| Compound | Space group | Case | experiment | Functional | Remark | Result |
|---|---|---|---|---|---|---|
| RhPt3Pd3 | R-3 | - | - | DFT (PBEsol) | - | density of states within about 0.4 eV of the Fermi level 1.594 states/eV per atom; shear modulus (Hill average) 77.38 GPa; Young's modulus (Hill average) 210.6 GPa; elastic constant C11 367.3 GPa; elastic constant C12 202.9 GPa; elastic constant C13 186.1 GPa |
| PtS | P42/mmc | Ge substituting for S, 1 in 16 | - | WC | doubtful: the moment doesn't fit the electron count, so bands are partly filled on this k-mesh | calculated gap between filled and empty levels 0.000 eV |
| intermetallic Ta4Co5 | No. 139 | - | - | hybrid DFT (HSE06) | doubtful: it includes the strain energy of another functional's geometry | energy of formation 0.2 eV/atom |
| zinc indium aluminum oxide Zn2In3AlO8 | No. 166 | neutral O_i center, 28-atom cell | - | r2SCAN+D4 | - | calculated widest gap near the Fermi level 1.947 eV; calculated gap between filled and empty levels 1.947 eV |
| intermetallic Ru4IrCo9 | No. 156 | - | - | MACE-MPA-0 (machine-learned potential) | - | elastic constant C44 93.97 GPa; Poisson's ratio (Hill average) 0.283 |
| intermetallic SrIrNiZn | - | (11-20)-oriented film, about 8 Å thick, with Pt for the outermost Ir | - | DFT (PBEsol) | - | mean distance to the nearest neighbour 2.536 Å; height between the outermost atoms 6.479 Å; distance from a replaced site to the nearest atom of the rest of the film 2.428 Å |
| ZnSiP2 | C2 | - | ZnSiP2 (I-42d): hole mass = 0.4 m_e (300 K, Hall effect) | hybrid DFT (HSE06) | - | hole mass (harmonic mean over directions) 0.299 m_e; shear modulus (Hill average) 57.28 GPa; Young's modulus (Hill average) 142.6 GPa; Poisson's ratio (Hill average) 0.244; longitudinal speed of sound in a polycrystal 7.068 km/s; transverse speed of sound in a polycrystal 4.111 km/s |
| NaCl-type SnSe | - | Rh_Sn center, 1 in 27 | - | AM05 | doubtful | net spin moment of the cell 0.248 μB; largest spin moment on one atom 0.168 μB |